DFT results

When rhombohedral Cu3 S3 Ta1 Te1 (R3m, #160) (+2% uniaxial strain along [1-100], other dimensions held) is calculated with HSE06 hybrid DFT, the theoretical band-gap energy is 2.51 eV.
We ran HSE06@PBE on trigonal Mg1 Pb1 S2 (P3m1, #156) (at 2 GPa) and found that its theoretical band-gap energy is 1.71 eV.
When tetragonal In2 Pd1 Pt3 (P4/mmm, #123) is calculated with DFT-LDA, the theoretical band-gap energy is 0.00 eV.
When tetragonal As1 Ga3 N2 (I-4m2, #119) is calculated with LAK, the theoretical band-gap energy is 0.00 eV.
We ran r2SCAN meta-GGA on tetragonal Cu4 Mo1 Ni3 (P-4m2, #115) (on the lattice of CoNi3Cu4) and found that its theoretical band-gap energy is 0.00 eV.
When K2HgSiTe4 (I-42m) is calculated with HSE06 hybrid DFT, the theoretical band-gap energy is 1.57 eV.
We ran HSE12s on trigonal Cd1 Te6 Zn5 (P3m1, #156) and found that its theoretical band-gap energy is 1.98 eV.
When orthorhombic O6 Pd3 Zn1 (Cmmm, #65) (-1% uniaxial strain along [010]) is calculated with HSE06 hybrid DFT, the theoretical band-gap energy is 1.18 eV.
When trigonal Cl6 Mn2 Pb1 (P-31m, #162) (+2% uniaxial strain along [0001], other dimensions held) is calculated with DFT-LDA, the theoretical band-gap energy is 1.36 eV.
We ran GW (G0W0 from PBEsol) on monoclinic Ga2 S1 Se1 (Cm, #8) (-1% uniaxial strain along [100]) (remark: doubtful: the step to a band edge, which was taken from another method's bands, may not hold here) and found that its theoretical band-gap energy is 2.05 eV.
We ran HSE06+D3(BJ) on triclinic C10H5ClO3 (P-1, #2) (at 6 GPa) and found that its theoretical band-gap energy is 3.58 eV.
When tetragonal Au1 Ir3 (I4/mmm, #139) is calculated with DFT-LDA, the theoretical band-gap energy is 0.00 eV.